DFT results

We ran PBE0-D3(BJ)//ωB97X-D3(BJ) on gaseous RhH2Cl (name: chlorodihydridorhodium) (remark: not checked against measurements) and found that its vertical photodetachment energy of the anion is 3.11 eV.
We ran ωB97M-V/SMD//B3LYP-D4 with 12 explicit outer waters on the water-solvated [Ni(CH2N5)2(H2O)4] complex (octahedral, triplet, ligand bound by 2 ring N; ligand, in any protonation state: 5-aminotetrazolate) and found that its total intrinsic atomic orbital (IAO) charge on the outer waters is -0.15 e.
When the coherent Rh(111)/Ru(0001) interface doped with Mn (A = 0.75 nm² per solute, coincidence lattice of 1:1 surface meshes, azimuthal rotation 0°, Ru strained by -0.6% and -0.6%) is calculated with DFT (r2SCAN) (remark: not checked against measurements; an idealized interface, with no sites tried inside the Ru; the host has moments that may be an artifact; the conductor would break within itself first), the ΔE_seg (free surface) for a solute moving from a bulk Rh substitutional site onto the Rh fracture surface, negative if bound is -0.29 eV.
We ran r2SCAN+rVV10//rev-vdW-DF2 on the bond scission of adsorbed MoO2Cl2 that gives MoO2Cl* and Cl* on molybdenum (321) (remark: the same calculation in rev-vdW-DF2 missed its lab check; it probably has a faster way to split; no saddle, as the path falls straight to the products) and found that its barrier along the proposed path, relative to the adsorbed reactant is 0.18 eV and its E_max of the proposed path vs. gas-phase reactant is -6.64 eV.
We ran ωB97M-V//ωB97X-D3(BJ) on the gas-phase dissociative ionization e⁻ + Pt(MeCp) → Pt⁺ + MeCp + 2 e⁻ (remark: not checked against measurements; far from the other functionals) and found that its 0 K thermochemical threshold energy is 11.00 eV.
When polar o-HfO2 with 12.5% of the cations replaced by Sm and 3.12% of the O sites left vacant as compensation (unstressed, a single quasi-random Hf28Sm4O62 supercell, uniform P reversal in which polar and spacer layers trade places) is calculated with DFT (r2SCAN) (remark: not checked against measurements), the ferroelectric switching barrier is 50.1 meV per formula unit, the ΔE between final and initial polarization states, E_final − E_initial, with dopants kept on their original sites is 46.1 meV per formula unit and the spontaneous polarisation along c, taken as half the switched charge is 40.4 μC cm⁻².
When an O atom (bonded to 3 Ga; 3.74 Å from the defect) at interstitial H (charge -1; as a hydroxyl; nearest metals Ga at 2.4 Å, Zn at 2.6 Å, In at 3.0 Å, Ga at 3.1 Å and Zn at 3.3 Å) in amorphous In-Ga-Zn-O (In:Ga:Zn = 1:3:2) is calculated with DFT (r2SCAN) (remark: not checked against measurements; a learned potential made the glass; metals trap two of the electrons, and in HSE06 such forms are almost never as stable as charge +1; includes a lasting rearrangement of the glass; without the cell's charged background, about 0.2 eV higher per unit of positive charge; with the core hole its sign may differ), the O 1s XPS binding energy shift (initial-state approximation) referenced to the mean of all O sites in the defect-free film is 0.41 eV and the initial-state ΔBE(O 1s) vs. the same atom without the defect is 0.08 eV.
When a cluster of 4 W atoms on the clean (100) surface of distorted cubic TaN (minimum-energy surface-parallel geometry) is calculated with DFT (PBEsol) (remark: a soft, vacancy-free slab, unlike the real crystal), the minimum W–W distance within the cluster is 2.51 Å, the shortest distance to a surface N atom is 2.00 Å, the net atomic charge summed over the cluster, Bader method is 0.35 e, the net spin magnetisation of the cluster by Hirshfeld partitioning is 0.0 μ_B and the adhesion energy from a single-point free-cluster reference at the supported geometry (positive if bound) is 13.94 eV.